DFT results

Q: What does a mean-field microkinetic model on optB88-vdW//rev-vdW-DF2 (worse than guessing on published processes) give for the Ru(CH2CHCH2)2(cod)/CH3CH2OH thermal ALD process for Ru on Ru(0001) (doses: 10 Pa for 2 s then 100 Pa for 10 s, with 5 s purges, cod: 1,5-cyclooctadiene) (remark: this model missed its lab check; the model has no sink for the precursor's carbon, so any that stays limits growth; no growth of Ru, with solid C favoured; that may be false, as this functional puts deposition too far uphill)?
A: The net Ru growth per cycle (100 °C) is 0.00 atoms/nm², the net Ru growth per cycle (200 °C) is 0.00 atoms/nm², the net Ru growth per cycle (300 °C) is 0.00 atoms/nm² and the net Ru growth per cycle (400 °C) is 0.00 atoms/nm².